{"compound": "RuCuGa2", "space_group": "P4/mmm", "method": "DFT-HSE06", "remark": "doubtful: it includes the strain energy of another functional's geometry", "formation energy per atom [eV atom⁻¹]": -0.33}
{"compound": "Ti4VGe3", "space_group": "I4/mcm", "method": "DFT (LDA)", "remark": "doubtful: it includes the strain energy of another functional's geometry", "formation energy per atom [eV atom⁻¹]": -0.69}
{"compound": "Fe5Co3Pd2", "space_group": "C2/m", "method": "DFT-PBEsol", "formation energy per atom [eV atom⁻¹]": 0.04}
{"compound": "MnNiSTe", "space_group": "R3m", "system": "sheet, 1 layer", "method": "DFT (LDA)", "remark": "doubtful: it includes the strain energy of another functional's geometry", "formation energy per atom [eV atom⁻¹]": -0.17}
{"compound": "KRb3Cd2Cl4Br4", "space_group": "Amm2", "method": "MS1", "formation energy per atom [eV atom⁻¹]": -1.62}
{"compound": "TiCoSi", "space_group": "P-62m", "method": "DFT-r2SCAN", "formation energy per atom [eV atom⁻¹]": -0.75}
{"compound": "MgTiAu4", "space_group": "P4/mmm", "method": "MS1", "remark": "doubtful: it includes the strain energy of another functional's geometry", "formation energy per atom [eV atom⁻¹]": -0.55}
{"compound": "Ag3SiTe4", "space_group": "Pmn2_1", "method": "DFT (LDA)", "remark": "doubtful: it includes the strain energy of another functional's geometry", "formation energy per atom [eV atom⁻¹]": 0.10}
{"compound": "IrNi6Cu5", "space_group": "Immm", "method": "DFT-PBEsol", "formation energy per atom [eV atom⁻¹]": 0.05}
{"compound": "antiperovskite Ca3SnO", "method": "revTPSS", "remark": "doubtful: it includes the strain energy of another functional's geometry", "formation energy per atom [eV atom⁻¹]": -1.69}
{"compound": "SrPdAl3", "space_group": "I4mm", "method": "r2SCAN+rVV10", "formation energy per atom [eV atom⁻¹]": -0.56}
{"compound": "Cs2NaLiGe2F12", "space_group": "C2", "method": "PET-MAD-S 1.6+D3(BJ) (machine-learned potential)", "formation energy per atom [eV atom⁻¹]": -3.00}